According to r2SCAN, the N vacancy neighboring a B-on-N antisite defect (V_N–B_N) in h-boron nitride (P63/mmc) (at the measured lattice, charge +1, atom: B with 2 N at 1.37 to 1.38 Å, 1.6 Å from the defect) (remark: leaves out electrons in basins with no nucleus) has a Bader charge of B (ground state) of 2.01 e and a change in the Bader charge of B (from the perfect crystal) of -0.21 e.